First-principles data

A Zn atom (bonded to 4 O at 1.88 to 2.07 Å) in amorphous ternary oxide containing gallium and zinc in a mole ratio of 1 to 1 (melt-quench model no. 3, without defects) was studied in r2SCAN with semicore states (remark: such values missed their lab check; a learned potential made the glass), where its ⁶⁷Zn quadrupolar coupling constant C_Q equals 24.4 MHz.

Within r2SCAN with semicore states, a Zn atom (bonded to 3 O at 1.88 to 1.95 Å) in non-crystalline InGaZnO₄ formed by cooling at 3 kelvin per picosecond (melt-quench model no. 6, without defects) (remark: such values missed their lab check; a learned potential made the glass) is found to have a ⁶⁷Zn quadrupolar coupling constant C_Q of 55.4 MHz.

Within LAK on r2SCAN geometries, a Zn atom (bonded to 5 O at 1.92 to 2.37 Å) in a-InGaZnO (In:Ga:Zn = 3:2:1) (melt-quench model no. 8, without defects) (remark: such values missed their lab check; a learned potential made the glass) is found to have a ⁶⁷Zn quadrupolar coupling constant C_Q of 14.3 MHz.

A Zn atom (bonded to 4 O; 3.92 Å from the defect) at an O vacancy with one H 3.9 Å away (charge -1; as H on metal; the missing O was bonded to 1 In, 2 Ga and 1 Zn; the metals nearest to the vacant site are Zn at 1.5 Å, Ga at 1.8 Å, Ga at 2.1 Å, Zn at 2.6 Å and In at 3.6 Å) in a-InGaZnO (In:Ga:Zn = 2:3:1) was studied in HSE06 on r2SCAN geometries (remark: such values missed their lab check; a learned potential made the glass; metals trap two of the electrons, and in HSE06 such forms are almost never as stable as charge +1), where its ⁶⁷Zn quadrupolar coupling constant C_Q equals 18.3 MHz.

Within HSE06 on r2SCAN geometries, a Zn atom (bonded to 5 O; to 4 O without the defect; 2.50 Å from the defect) at an O vacancy holding two H (charge +2; as one H on metal and a hydroxyl; the missing O was bonded to 1 Ga and 3 Zn; nearest metals Zn at 1.8 Å, Zn at 1.9 Å, Ga at 2.2 Å, Zn at 2.9 Å and Ga at 3.3 Å) in a-InGaZnO (In:Ga:Zn = 1:3:2) (remark: such values missed their lab check; a learned potential made the glass) is found to have a ⁶⁷Zn quadrupolar coupling constant C_Q of -9.3 MHz.

Within DFT-r2SCAN, a Zn atom (with a share of the trapped electrons; neighbours O at 1.91, 2.00 and 2.35 Å; nearest metal Zn at 2.31 Å; 2.58 Å from the defect) at interstitial H (charge -1; as a hydroxyl; nearest metals Ga at 2.5 Å, Zn at 2.5 Å, Zn at 2.5 Å, Zn at 2.6 Å and Ga at 2.7 Å) in amorphous ternary oxide containing gallium and zinc in a mole ratio of 2 to 1 (remark: such values missed their lab check; a learned potential made the glass; metals trap two of the electrons; includes a lasting rearrangement of the glass) is found to have a ⁶⁷Zn quadrupolar coupling constant C_Q of 31.7 MHz and a quadrupolar asymmetry parameter η_Q of 0.74.

A Zn atom (bonded to 5 O; to 4 O without the defect; 2.55 Å from the defect) at interstitial H (charge -1; as a hydroxyl; nearest metals Zn at 2.3 Å, Zn at 2.5 Å, Zn at 2.5 Å, Zn at 2.6 Å and Zn at 2.9 Å) in a-InGaZnO (In:Ga:Zn = 1:1:4) was studied in LAK on r2SCAN geometries (remark: such values missed their lab check; a learned potential made the glass; metals trap two of the electrons, and in HSE06 such forms are almost never as stable as charge +1; includes a lasting rearrangement of the glass), where its ⁶⁷Zn quadrupolar coupling constant C_Q equals 18.8 MHz.

A Zn atom (bonded to 4 O; 3.83 Å from the defect) at interstitial H (charge -1; as H on metal; nearest metals Zn at 1.6 Å, Zn at 1.7 Å, Zn at 2.9 Å, Zn at 3.2 Å and Zn at 3.2 Å) in amorphous ternary oxide containing indium and zinc in a mole ratio of 1 to 5 was studied in DFT-r2SCAN (remark: such values missed their lab check; a learned potential made the glass; usually not the lowest form at this charge; includes a lasting rearrangement of the glass), where its ⁶⁷Zn quadrupolar coupling constant C_Q equals 19.7 MHz and its quadrupolar asymmetry parameter η_Q equals 0.10.

Within HSE06 on r2SCAN geometries, a Zn atom (bonded to 4 O; 2.63 Å from the defect) at interstitial H (charge -1; as a hydroxyl; nearest metals Zn at 2.4 Å, In at 2.5 Å, Zn at 2.6 Å, Zn at 3.0 Å and In at 3.0 Å) in a-InGaZnO (In:Ga:Zn = 2:1:2) (remark: such values missed their lab check; a learned potential made the glass; it may ionize in a larger cell; metals trap two of the electrons, and in HSE06 such forms are almost never as stable as charge +1; includes a lasting rearrangement of the glass) is found to have a ⁶⁷Zn quadrupolar coupling constant C_Q of 21.5 MHz.

Within DFT-r2SCAN, a Zn atom (bonded to 3 O and 1 H; to 4 O without the defect; 1.73 Å from the defect) at an O vacancy holding two H (charge 0; as two H on metals; the missing O was bonded to 2 In and 2 Zn; nearest metals In at 2.1 Å, Zn at 2.2 Å, Zn at 2.4 Å, In at 2.8 Å and Zn at 3.0 Å) in amorphous ternary oxide containing indium and zinc in a mole ratio of 1 to 2 (remark: such values missed their lab check; a learned potential made the glass; includes a lasting rearrangement of the glass) is found to have a ⁶⁷Zn quadrupolar coupling constant C_Q of -15.5 MHz and a quadrupolar asymmetry parameter η_Q of 0.36.

A Zn atom (bonded to 4 O at 1.94 to 2.03 Å) in a-InGaZnO (In:Ga:Zn = 1:1:2) (melt-quench model no. 7, without defects) was studied in r2SCAN with semicore states (remark: such values missed their lab check; a learned potential made the glass), where its ⁶⁷Zn quadrupolar coupling constant C_Q equals 11.5 MHz.

A Zn atom (bonded to 3 O and 1 H; to 4 O without the defect; 1.67 Å from the defect) at an O vacancy holding one H (charge -1; as H on metal; the missing O was bonded to 2 In and 2 Zn; nearest metals Zn at 2.1 Å, Zn at 2.2 Å, In at 2.5 Å, In at 2.5 Å and In at 3.2 Å) in amorphous ternary oxide containing indium and zinc in a mole ratio of 2 to 1 was studied in DFT-r2SCAN (remark: such values missed their lab check; a learned potential made the glass; the structure isn't a minimum in HSE06; it may ionize in a larger cell; metals trap two of the electrons, and in HSE06 such forms are almost never as stable as charge +1; includes a lasting rearrangement of the glass), where its ⁶⁷Zn quadrupolar coupling constant C_Q equals -15.9 MHz and its quadrupolar asymmetry parameter η_Q equals 0.86.

Within DFT-r2SCAN, a Zn atom (bonded to 4 O; 3.22 Å from the defect) at interstitial H (charge -1; as H on metal; nearest metals Zn at 1.7 Å, Ga at 1.8 Å, Zn at 2.2 Å, Zn at 3.0 Å and Zn at 3.1 Å) in amorphous ternary oxide containing gallium and zinc in a mole ratio of 1 to 5 (remark: such values missed their lab check; a learned potential made the glass; usually not the lowest form at this charge) is found to have a ⁶⁷Zn quadrupolar coupling constant C_Q of -22.5 MHz and a quadrupolar asymmetry parameter η_Q of 0.73.

Within DFT-r2SCAN, a Zn atom (bonded to 4 O; 3.73 Å from the defect) at an O vacancy with one H 3.9 Å away (charge -1; as H on metal; the missing O was bonded to 1 Ga and 3 Zn; the metals nearest to the vacant site are Zn at 1.5 Å, Zn at 1.6 Å, Zn at 1.8 Å, Zn at 2.0 Å and Zn at 3.3 Å) in amorphous ternary oxide containing gallium and zinc in a mole ratio of 1 to 2 (remark: such values missed their lab check; a learned potential made the glass; metals trap two of the electrons, and in HSE06 such forms are almost never as stable as charge +1) is found to have a ⁶⁷Zn quadrupolar coupling constant C_Q of 12.0 MHz and a quadrupolar asymmetry parameter η_Q of 0.80.

Within LAK on r2SCAN geometries, a Zn atom (bonded to 5 O at 1.96 to 2.48 Å) in amorphous ternary oxide containing gallium and zinc in a mole ratio of 5 to 1 (melt-quench model no. 6, without defects) (remark: such values missed their lab check; a learned potential made the glass) is found to have a ⁶⁷Zn quadrupolar coupling constant C_Q of 19.4 MHz.

A Zn atom (bonded to 4 O; 3.13 Å from the defect) at interstitial H (charge -1; as a hydroxyl; nearest metals Zn at 2.4 Å, Zn at 2.4 Å, Ga at 2.6 Å, In at 2.7 Å and Ga at 3.0 Å) in a-InGaZnO (In:Ga:Zn = 1:3:6) was studied in HSE06 on r2SCAN geometries (remark: such values missed their lab check; a learned potential made the glass; metals trap two of the electrons, and in HSE06 such forms are almost never as stable as charge +1; includes a lasting rearrangement of the glass), where its ⁶⁷Zn quadrupolar coupling constant C_Q equals 18.1 MHz.